{"compound": "the gas-phase dissociative ionization e⁻ + SiMe2Cl2 → SiMeCl2⁺ + CH3 + 2 e⁻", "method": "CCSD(T)//ωB97X-D3(BJ)", "remark": "not checked against measurements", "thermochemical threshold at 0 K [eV]": 11.25}
{"compound": "product complex of the gas-phase ligand exchange Mo(CH2CHCH2)Cp(CO)2 + SiH2Cl2 → MoCpCl(CO)2 + SiH2ClCH2CHCH2", "system": "total electron spin 0", "method": "ωB97X-D3(BJ)", "entropy with respect to the infinitely separated reactants (298 K, 1 bar) [J/(mol K)]": -169.7, "Σq_Hirshfeld (atoms of reactant 1) [e]": 0.27}
{"compound": "Ge(100)-(2×1), with one OH and one H on each dimer, and every OH on the same side of the row", "system": "band of the antisymmetric Hf-N stretch of N bonded to two C and Hf (mixed with the rock of CH3 bonded to N; one mode per cell) at the reacting site after the step O-H* + Hf(NMe2)4 → O-Hf(NMe2)3* + HNMe2, 1.3 nm² cell", "method": "r2SCAN+rVV10", "remark": "the product may have lower forms", "wave number (harmonic) [cm^-1]": 544, "ω_harm (D in place of H) [cm^-1]": 483}
{"compound": "clean W(110) surface", "system": "butyl(dimethylamino)dimethylsilane adsorbed, 1.13 nm² supercell, gas pressure 10 Pa", "method": "transition-state theory on rev-vdW-DF2//r2SCAN+rVV10", "remark": "this method missed its lab check on desorption; crowded by its periodic images", "log10 of the equilibrium site occupancy (fraction of sites) by the intact molecule at 250 °C, neglecting reactions": -2.7}
{"compound": "diamond cubic Si", "space_group": "Fd-3m", "system": "Sn on Si's site next to a vacancy of Si, charge 0, spin 1, about D3d symmetry, nucleus: Sn with 6 Si at 2.86 Å, part of the defect, 2.86 Å from the atom with the most spin", "method": "r2SCAN on HSE06 geometries", "remark": "the ground state is unsure; the isotropic part lacks core polarization", "a_iso(¹¹⁹Sn) [MHz]": 396, "anisotropic ¹¹⁹Sn hyperfine coupling constant b (A∥ = a + 2b) [MHz]": -5.43}
{"compound": "anatase TiO2", "space_group": "I4_1/amd, #141", "system": "substitutional Al on the Ti site paired with an O-site vacancy, minimum-energy configuration at every charge state", "method": "HSE", "remark": "it may have changed its form; not checked against measurements", "change in defect formation energy at -2% biaxial strain in the (001) plane for charge state +1, with the Fermi level at the VBM [meV]": -111}
{"compound": "P2O5-SiO2 glass with an atomic ratio Si:P of 8:1 (model composition Si32P4O74)", "system": "reaction Si-O + H2O → Si-OH + H-O of one molecule with one Si-O bond, breaking one 1.63 Å bond, chosen for its low saddle-point energy, between an attacked Si with 4 O ligands and a leaving O linking 2 Si at an angle of 126°", "method": "r2SCAN+rVV10", "remark": "the glass is a bond-switching model", "zero-point energy correction to the pre-reaction complex energy (relative to the free gas and the empty glass) [eV]": 0.05, "ΔE_ZPE at the TS (vs. free gas + empty glass) [eV]": 0.00, "zero-point energy correction to the reaction energy (relative to the free gas and the empty glass) [eV]": 0.11}
{"compound": "elementary step CH3CH* + * → CH2CH* + H* on RuAl(100) with Al termination", "method": "RPBE//rev-vdW-DF2", "ETS − EIS, with the adsorbed reactant as initial state [eV]": 0.96}
{"compound": "bulk ScF3", "space_group": "Pm-3m", "system": "etch reaction ScF3(s) + HCl(g) → ScF2Cl(g) + HF(g)", "method": "rev-vdW-DF2//r2SCAN+rVV10", "remark": "only r2SCAN+rVV10 has a lab check's verdict", "ΔE_rxn per atom removed (overall reaction) [eV]": 3.43}
{"compound": "Zr atom adsorbed on the surface of a freestanding 1T-ZrSe2 monolayer", "method": "HSE", "remark": "such sites, shapes and spins missed their lab check", "total magnetic moment (spin only) in charge state +1 [Bohr magnetons]": 3, "total magnetic moment (spin only) in charge state 0 [Bohr magnetons]": 2, "total magnetic moment (spin only) in charge state -1 [Bohr magnetons]": 1, "total magnetic moment (spin only) in charge state -2 [Bohr magnetons]": 0.0}
{"compound": "α-Al2O3 (surface orientation (0001), no adsorbates)", "system": "ordered monolayer of the phosphonic acid C12H11O3P (R-PO(OH)2 → RPO3H* + H*, R = biphenyl-4-yl, H* on a surface anion)", "method": "r2SCAN+rVV10 on rev-vdW-DF2 geometries", "remark": "not checked against measurements; a small difference, which magnifies errors; at one density or more, protons moved, so the layer isn't quite the equation's product; at one density or more, includes a rearrangement of the surface", "incremental reaction energy per added molecule (2.56 → 3.41 nm⁻², negative if exothermic) [eV]": -2.1, "incremental reaction energy per added molecule (3.41 → 5.11 nm⁻², negative if exothermic) [eV]": -4.5}
{"compound": "clean TiSi2(001) with the C54 structure", "system": "reaction Hf(OiPr)4 → C12H27HfO4* + H* (by C-H scission; Hf(OiPr)4 = tetraisopropoxohafnium), cell footprint 1.57 nm²", "method": "r2SCAN+rVV10", "remark": "the slab has a lower form", "Bader charge of the reacting Ti atom at the transition state [e]": 1.39, "Bader charge of the reacting C atom at the transition state [e]": -0.34, "Bader charge of the reacting H atom at the transition state [e]": -0.27}